crystal & space group & system & method & remark & result \\
\hline
reaction Ru(hfac)2(CO)* → Ru(hfac)2* + CO* on Ru(0001) & - & hfac: hexafluoroacetylacetonate & harmonic transition-state theory on optB88-vdW//rev-vdW-DF2 & the same calculation in rev-vdW-DF2 missed its lab check on barriers; a much lower path may exist & log10(k$_f$/s⁻¹) at 200 °C -0.7; log10(k$_f$/s⁻¹) at 300 °C 2.1; log10(k$_f$/s⁻¹) at 400 °C 4.0; log10 of the reverse rate coefficient in s⁻¹ per surface site at 300 °C, for unit coverages of the reacting species -0.8 \\
perovskite SrTiO3 with 2 La for Sr and 2 Ga for Ti in 8 formula units & - & one quasi-random cell, stress-free, space group Amm2, pseudocubic axes a ≤ b ≤ c & PBEsol on r2SCAN+rVV10 geometries & this method missed its lab check; its symmetry isn't settled & optical dielectric constant ε$_{opt}$ (E ∥ a) 5.83; optical dielectric constant along the b axis 5.80; cc component of the high-frequency dielectric tensor ε$_∞$ 5.80 \\
ferroelectric Pca21-phase Hf$_{0.5}$Zr$_{0.5}$O$_2$ with uncompensated V_O (3.12% of O sites) & - & fully relaxed at zero stress, one Hf$_{16}$Zr$_{16}$O$_{62}$ special quasirandom structure, uniform switching path that exchanges the polar and spacer layers & DFT-PBEsol & not checked against measurements & switching barrier E$_b$ 62.7 meV per formula unit; energy of the polarization-reversed state with respect to the starting state, for a fixed dopant arrangement 14.7 meV per formula unit; half the switched polarization along c 55.5 μC cm⁻² \\
a free-standing (11-20) film of 6 cation layers cut from α (corundum, R-3c) Al2O3 & - & indexed on a 4.8 × 4.8 × 13.0 Å cell, with 1 × (O replaced by 2 F) on each face per 36 Å² cell & r2SCAN+rVV10 & not checked against measurements; the k-mesh can miss a band edge & VBM depth below the mean vacuum level of the two faces 8.08 eV; average electron affinity (EA) of the top and bottom surfaces 2.84 eV; calculated VBM–CBM gap (counting any surface states) 5.2 eV \\
In in place of one Cu atom 3.6 Å below the Cu(100) surface & - & - & r2SCAN+rVV10 on rescaled rev-vdW-DF2 geometries & the same calculation in rev-vdW-DF2 missed its lab check on pure metals & substitution energy E$_{sub}$ with InH$_3$ gas minus 3/2 H$_2$ as the In reservoir and solid Cu as the Cu reservoir -1.69 eV; ΔE$_{seg}$ (this site minus the equivalent site at 5.4 Å depth) 0.01 eV \\
the gas-phase ion-pair formation e⁻ + CCl2I2 → CClI2⁺ + Cl⁻ + e⁻ & - & - & ωB97M-V//ωB97X-D3(BJ) & not checked against measurements & 0 K thermochemical threshold energy 6.93 eV \\
aqueous conversion of [Hf(C3H2O4)2(H2O)3] (distorted pentagonal bipyramidal, singlet, ligand bound by 4 carboxyl O) to [Hf(C3H2O4)(C3H3O4)(OH)(H2O)3] (pentagonal bipyramidal, singlet, ligand bound by 3 carboxyl O, protonated at carboxyl O) & - & balanced by liquid water; ligand, in any protonation state: malonate & ωB97M-V/SMD//B3LYP-D4 with no outer waters & not checked against measurements & standard Gibbs free energy change at 25 °C 13.1 kJ/mol \\
nitrided SiO2 on 4H-SiC(11-20) & - & N atom (bonded to 1 H at 1.01 Å and 2 Si at 1.73 to 1.75 Å; bonded to the added H; 0.7 Å into the 4H-SiC from the interface) at a Si vacancy with added 4 H (charge 0; 1.9 Å into the 4H-SiC from the interface) in a stack & PBEsol ΔSCF on HSE06 geometries & atoms' shifts narrowly missed their lab check; one small model of the interface & E$_B$(N 1s) relative to E$_{VBM}$(4H-SiC), calibrated to one measured peak 397.24 eV \\
w-AlN & - & arsenic at the nitrogen position (As$_{\mathrm{N}}$), spin-1/2 center with charge +3 and roughly C1 symmetry & PBEsol on HSE06 geometries & - & net unpaired spin on all aluminum atoms combined 0.16 electrons; net unpaired spin on all arsenic atoms combined 0.44 electrons; net unpaired spin on all nitrogen atoms combined 0.40 electrons \\
a-InGaZnO (In:Ga:Zn = 2:1:1) & - & In atom (bonded to 5 O at 2.07 to 2.18 Å), undefected host, quenched structure no. 2 & LAK on r2SCAN geometries & such values missed their lab check, which had only other elements; a learned potential made the glass & C_Q (e²qQ/h) of ¹¹⁵In 134 MHz \\
cubic InP & F$\bar{4}$3m & gallium at the indium position (Ga$_{\mathrm{In}}$), charge state q = 0 & r2SCAN + T-matrix and Boltzmann transport & this method missed its lab check & critical defect concentration for a 10% drop in κ$_L$ at 300 K 1.3e+19 per cm³; critical defect concentration for a 50% drop in κ$_L$ at 300 K 1.9e+20 per cm³ \\
indium substituting for aluminum at the 180-degree domain wall on (21$\bar{3}$0) in wurtzite AlN & - & kinked IDB*, kink spacing 2½ cells, migrating by kink motion, charge state 0, one defect per 82 Å² of wall & PBEsol on r2SCAN+rVV10 geometries & not checked against measurements & E$_b$ to the domain wall (positive if attractive) 0.015 eV; abs(E$_{domain}$ 1 − E$_{domain}$ 2) of the defect 0.000 eV \\
gas-phase ligand exchange via proton transfer MoCl$_5$ + CH$_3$CH(CH$_3$)OH → Mo(CH$_3$CH(CH$_3$)O)Cl$_4$ + HCl & - & - & ωB97X-D3(BJ) & - & length of the reacting Mo–Cl bond in the first reactant 2.28 angstrom; Mayer bond order of the first reactant's reacting molybdenum–chlorine bond 1.13; Mo Hirshfeld charge (first reactant) 0.65 e; R_H–O (reacting bond in reactant 2) 0.96 angstrom; H–O Mayer bond order in the second reactant (reacting bond) 0.98 \\
thermal ALD of molybdenum on Mo(110) with Mo(CO)6 as the precursor, followed by O2 and then H2 & - & doses: 10 Pa for 2 s then 100 Pa for 10 s then 100 Pa for 10 s, with 5 s purges & a mean-field microkinetic model on r2SCAN+rVV10//rev-vdW-DF2 (worse than guessing on published processes) & this model missed its lab check; the model has no sink for the precursor's carbon, so any that stays limits growth; saturation is unsure, as dense layers rebuild the surface; self-limited growth, with solid MoO2 favoured & net growth per cycle (GPC) of Mo at 100 °C 2.6 atoms/nm² \\
HCHO_ads on platinum (111) & - & - & optB88-vdW//rev-vdW-DF2 & the same calculation in rev-vdW-DF2 missed its lab check & adsorption energy (negative values indicate binding) -0.66 eV; formation energy taking CH$_4$(g), H$_2$O(g) and H$_2$(g) as reference states 1.60 eV \\
Pt2/H-Si(111), with one H on every top Si atom & - & lowest-energy configuration found, surface reaction allowed & DFT-PBEsol & the same calculation in r2SCAN+rVV10 missed its lab check; it reacts with the surface, and a lower structure may well be missing; the program warned about an electronic state & binding energy per atom relative to free atoms (positive = bound) 5.55 eV \\